compound	symmetry	case	functional	remark	result
CsBr	I4/mmm	neutral missing Cs atom (V(Cs)), under -1.5% of biaxial strain in the (001) plane, 32-atom cell	GGA-PBE	-	total magnetic moment per cell 0.976 Bohr magnetons; highest spin magnetic moment among all atomic sites 0.121 Bohr magnetons
PbCdSSe	R3m	neutral missing Pb atom (V(Pb)), 28-atom cell	GGA-PBEsol	doubtful	total magnetic moment per cell 0.359 Bohr magnetons; highest spin magnetic moment among all atomic sites 0.055 Bohr magnetons
NaLaO2	I41/amd	Na-site Mg (Mg(Na)), 1 in 8	r²SCAN	doubtful	total magnetic moment per cell 0.001 Bohr magnetons; highest spin magnetic moment among all atomic sites 0.000 Bohr magnetons
Sr2TiFeO6	P4/mmm	Ti-site Pt (Pt(Ti)), 1 in 4	GGA-PBEsol	doubtful	total magnetic moment per cell 14.37 Bohr magnetons
ordered BaZr0.5Ti0.5O3	P4mm	O-site F (F(O)) (next to 2 Zr), 1 in 24	GGA-PBE	doubtful	total magnetic moment per cell 0.259 Bohr magnetons; highest spin magnetic moment among all atomic sites 0.033 Bohr magnetons
BaSrTi2O6	R3m	neutral Ti vacancy (site 2 of 2), 30-atom cell	PBE+U	-	total magnetic moment per cell 4 Bohr magnetons; highest spin magnetic moment among all atomic sites 0.919 Bohr magnetons
ordered In0.25Ga0.75Se0.5S0.5	P3m1	Se-site Br (Br(Se)) (site 1 of 2), 12.5% Br	PBE+D3(BJ)	doubtful: the moment doesn't fit the electron count, so bands are partly filled on this k-mesh	total magnetic moment per cell 0.556 Bohr magnetons; highest spin magnetic moment among all atomic sites 0.054 Bohr magnetons
hexagonal La2O3	P-3m1	La-site Sr (Sr(La)), 16.7% Sr	r2SCAN+D4	doubtful	total magnetic moment per cell 0.001 Bohr magnetons; highest spin magnetic moment among all atomic sites 0.000 Bohr magnetons
perovskite KNiF3	Pm-3m	Ni-site Au (Au(Ni)), 1 in 6	LDA+U	-	total magnetic moment per cell 1 Bohr magnetons; highest spin magnetic moment among all atomic sites 1.726 Bohr magnetons
ReO3-type WO3	-	neutral H interstitial (H(i)), 32-atom cell	GGA-PBEsol	-	total magnetic moment per cell 0.967 Bohr magnetons
BAs	-	As-site O (O(As)) in a sheet, 1 in 16	r²SCAN	doubtful	total magnetic moment per cell 1 Bohr magnetons
TiSnS4	P3m1	In substituting for Sn, 1 in 4	PBE+D3(BJ)	doubtful: the moment doesn't fit the electron count, so bands are partly filled on this k-mesh	total magnetic moment per cell 0.877 Bohr magnetons; highest spin magnetic moment among all atomic sites 0.068 Bohr magnetons